DFT results

1. Ge2SiC [Pmm2], biaxial ε∥ = +3%, (001) plane: PBEsol density of states within about 0.2 eV of the Fermi level 0.215 states/eV per atom, mean Fermi velocity 8.776 10⁵ m/s, Drude plasma energy (mean over directions) 5.442 eV, resistivity times mean free path, ρλ (mean over directions) 16.04 10⁻¹⁶ Ω m²
2. B33 NiTi, biaxial ε∥ = -0.5%, (001) plane: r²SCAN+rVV10 density of states within about 0.2 eV of the Fermi level 0.481 states/eV per atom, mean Fermi velocity 2.681 10⁵ m/s, energy relative to the unstrained cell 0.342 meV/atom, mean in-plane stress, positive in tension -0.987 GPa
3. L11 PtCu [R-3m], +3% biaxial strain in the (11-20) plane: PBEsol density of states within about 0.2 eV of the Fermi level 0.444 states/eV per atom, mean Fermi velocity 7.343 10⁵ m/s, energy relative to the unstrained cell 28.55 meV/atom, mean in-plane stress, positive in tension 10.90 GPa
4. Ag2Rh5 [I4/mmm], ε_[001] = +1%, uniaxial: AM05 density of states within about 0.2 eV of the Fermi level 1.184 states/eV per atom
5. BaPtCu4 [P-6m2]: PBEsol density of states within about 0.2 eV of the Fermi level 0.289 states/eV per atom, shear modulus (Hill average) 39.34 GPa, Young's modulus (Hill average) 104.8 GPa, elastic constant C11 136.4 GPa, elastic constant C12 74.16 GPa, elastic constant C13 85.84 GPa
6. Nb3Ru [P4/mmm]: PBEsol density of states within about 0.2 eV of the Fermi level 0.547 states/eV per atom, mean Fermi velocity 5.546 10⁵ m/s, Drude plasma energy (mean over directions) 6.079 eV, Drude plasma energy (in the basal plane) 6.220 eV, Drude plasma energy (along c) 5.788 eV, resistivity times mean free path, ρλ (mean over directions) 9.398 10⁻¹⁶ Ω m²
7. La2Rh2Ag [P2/m], biaxial ε∥ = -1.2%, (001) plane: HSE12s density of states within about 0.2 eV of the Fermi level 0.463 states/eV per atom
8. Hf2MnAu [P4/mmm], using the Hf2MoAu cell parameters: HSE12s density of states within about 0.2 eV of the Fermi level 0.509 states/eV per atom, mean Fermi velocity 4.184 10⁵ m/s
9. anti-CdCl2-type Y2C, biaxial ε∥ = +1.6%, (0001) plane: PBEsol density of states within about 0.2 eV of the Fermi level 0.977 states/eV per atom, mean Fermi velocity 2.107 10⁵ m/s, energy relative to the unstrained cell 6.566 meV/atom, mean in-plane stress, positive in tension 2.842 GPa
10. Ag2Sn [C2/c]: LDA density of states within about 0.2 eV of the Fermi level 0.296 states/eV per atom
11. WNi2 [Immm], +2% biaxial strain in the (001) plane, other dimensions held: optB88-vdW density of states within about 0.2 eV of the Fermi level 0.634 states/eV per atom, mean Fermi velocity 4.144 10⁵ m/s
12. Fe7Ga [I4/mmm], biaxial ε∥ = -1.5%, (110) plane: HSE06 density of states within about 0.2 eV of the Fermi level 0.375 states/eV per atom, spin polarisation near the Fermi level -37.41 %, largest spin moment on one atom 3.104 μB, energy relative to the unstrained cell -2.562 meV/atom, mean in-plane stress, positive in tension 0.683 GPa